{"formula": "BiO(IO3) (bismuth oxyiodate)", "sg": "No. 29", "xc": "r2SCAN+rVV10", "bulk modulus [GPa]": 68}
{"formula": "Sr2Pd3AgSb4", "sg": "P-4m2", "xc": "DFT-r2SCAN", "bulk modulus [GPa]": 77}
{"formula": "MnFeP4O12", "sg": "C2/c", "xc": "r2SCAN+U", "bulk modulus [GPa]": 62}
{"formula": "Fe11 O12", "sg": "No. 2", "xc": "r2SCAN+U", "bulk modulus [GPa]": 172}
{"formula": "Al1 Ga2 Ni1 Pt2 Zr3", "sg": "No. 38", "xc": "DFT-r2SCAN", "bulk modulus [GPa]": 163}
{"formula": "Al1 Ga2 Hf2", "sg": "No. 43", "xc": "DFT-r2SCAN", "bulk modulus [GPa]": 130}
{"formula": "In2Ta2NbSe6", "sg": "R32", "xc": "DFT-r2SCAN", "bulk modulus [GPa]": 28}
{"formula": "Ge1 Ni5 Se2", "sg": "No. 139", "xc": "r2SCAN+rVV10", "bulk modulus [GPa]": 62}
{"formula": "C6H8N12Zn", "sg": "No. 2", "xc": "r2SCAN+rVV10", "bulk modulus [GPa]": 17}
{"formula": "La3NiGe3", "sg": "C2/m", "xc": "DFT-r2SCAN", "bulk modulus [GPa]": 68}
{"formula": "Al4 Pt3 Sr2 Zn1", "sg": "No. 115", "xc": "DFT-r2SCAN", "bulk modulus [GPa]": 95}
{"formula": "Ag1 F4 Pb1", "sg": "No. 140", "xc": "DFT-r2SCAN", "bulk modulus [GPa]": 67}
{"formula": "Sc6AsP3S2", "sg": "C2/m", "xc": "DFT-r2SCAN", "bulk modulus [GPa]": 101}
{"formula": "ordered Hf0.5Ti0.5Ge2", "sg": "No. 38", "xc": "DFT-r2SCAN", "bulk modulus [GPa]": 118}
{"formula": "MgPd2In", "sg": "Fm-3m", "xc": "DFT-r2SCAN", "bulk modulus [GPa]": 123}
{"formula": "C7H15NO4", "sg": "No. 4", "xc": "r2SCAN+rVV10", "bulk modulus [GPa]": 20}
{"formula": "Ca1 Ga1 In2 Pd4", "sg": "No. 166", "xc": "DFT-r2SCAN", "bulk modulus [GPa]": 68}
{"formula": "In2AlMoO6", "sg": "R3", "xc": "r2SCAN+U", "bulk modulus [GPa]": 196}
{"formula": "SiH", "sg": "P-3m1", "xc": "r2SCAN+rVV10", "bulk modulus [GPa]": 25}
{"formula": "laitakarite (Bi4Se2S)", "xc": "r2SCAN+rVV10", "bulk modulus [GPa]": 38}
{"formula": "HfZr2Pt", "sg": "P4/mmm", "xc": "DFT-r2SCAN", "bulk modulus [GPa]": 131}
{"formula": "Ir2 Rh3 Zn1", "sg": "No. 123", "xc": "DFT-r2SCAN", "bulk modulus [GPa]": 266}
{"formula": "Al1 Ba1 Ca1 Pd1", "sg": "No. 160", "xc": "r2SCAN+rVV10", "bulk modulus [GPa]": 23}
{"formula": "Cu2 La3 Si4", "sg": "No. 12", "xc": "DFT-r2SCAN", "bulk modulus [GPa]": 91}